Simulation summary

hexagonal Co<sub>3</sub>Mo<sub>2</sub>Nb (space group P-6m2) | PBEsol | magnetic moment per atom 0.25 μB/atom